Calculations on a nanosheet of Zn2PI with PBEsol yield a mean nearest-neighbour (NN) spacing of 2.395 Å, a z_max − z_min of the atomic positions of 3.814 Å, a lattice parameter a of 4.013 Å and an average distance from the I site to its 3 nearest neighbors of 2.760 Å.

With LDA, we obtain for Fe4C (Pm-3m, cubic) (antiferromagnetic order between adjacent (111) planes) a largest local magnetic moment (spin contribution) of 2.477 μB and a ΔE relative to the FM-initialized calculation of 47.63 meV per Fe atom.

Calculations on TaVSe5 (I4mm, tetragonal) with PET-MAD-S 1.6 (machine-learned potential) yield a cell volume per atom of 37.0 Å³ per atom.

Calculations on CaAl2ZrO6 (R32, rhombohedral) with rSCAN (remark: doubtful) yield a conduction-band effective mass of 1.40 mₑ.

With PBE, we obtain for HfZrCN (P-6m2, hexagonal) (under biaxial strain of -3% in the (0001) plane, other dimensions fixed) a total DOS at the Fermi energy of 0.250 states/eV per atom, a strain-induced change in total energy of 45.29 meV/atom and an average in-plane stress (tensile positive) of -20.35 GPa.

With SevenNet-0 (machine-learned potential), we obtain for MnS (R-3m) (+1.6% biaxial strain in the (0001) plane) a strain-induced change in total energy of 2.902 meV/atom and an average in-plane stress (tensile positive) of 1.701 GPa.

Calculations on cubic gallium(III) phosphide ((001) biaxial strain, ε = +1.2%) with GFN1-xTB (tight binding) yield a strain-induced change in total energy of 2.104 meV/atom and an average in-plane stress (tensile positive) of 1.227 GPa.

Calculations on D022 hafnium trialuminide (I4/mmm, tetragonal) with PBE yield a Debye characteristic temperature from elastic data of 464.6 K.